r2SCAN+rVV10 predicts that a film of cubic Th(100) on tetragonal HgI2(001) (remark: this method failed a lab check: work of separation) has a separation work of 1.97 J m-2.
r2SCAN+rVV10 predicts that a film of cubic BaO(100) on cubic Ba2MgWO6(100) has a separation work of 2.84 J m-2, a minimum distance across the interface d_min of 1.97 Å and an interface dipole (ID) of -2.25 eV.